{"compound": "Si2H6 adsorbed at the bare (001) face of monoclinic HfO2", "system": "coverage 0.95 per nm², reacted: split into Si2H5 (on Hf and O) and H (on Hf), 1 Si-H bond opened", "method": "rev-vdW-DF2//r²SCAN+rVV10", "remark": "not checked against measurements; the surface is metastable, as it has a lower form; other products may be lower", "energy of reactive adsorption from the gas phase, negative for exothermic adsorption [eV]": -1.76}
{"compound": "BCl3 adsorbate on Si(111) with a complete Si–F termination layer", "system": "coverage 0.87 per nm², reacted: split into BFCl2 (with F from the surface, unbound) and Cl (on Si), 1 B-Cl bond opened", "method": "RPBE-D3//r²SCAN+rVV10", "remark": "not checked against measurements; an idealized termination; other products may be lower", "energy of reactive adsorption from the gas phase, negative for exothermic adsorption [eV]": -0.67}
{"compound": "Si2Cl6 adsorbed on GaN(0001), with OH on three in four of the top Ga atoms and H2O on the rest", "system": "coverage 0.95 per nm², reacted: split into Si2O2H2Cl4 (with H2O2 from the surface, unbound) and 2 × Cl (on Ga), 2 Si-Cl bonds opened", "method": "ωB97M-V//r²SCAN+rVV10", "remark": "not checked against measurements; the slab has an unscreened polarization field; the surface is metastable, as it has a lower form; other products may be lower", "energy of reactive adsorption from the gas phase, negative for exothermic adsorption [eV]": -2.20}
{"compound": "SiH2I2 on an initially clean (110) surface of GaAs", "system": "coverage 0.74 per nm², reacted: split into SiH2I (on As) and I (on Ga), 1 I-Si bond opened", "method": "ωB97M-V//r²SCAN+rVV10", "remark": "the same calculation in r2SCAN+rVV10 missed its lab check; other products may be lower", "energy of reactive adsorption from the gas phase, negative for exothermic adsorption [eV]": -1.81}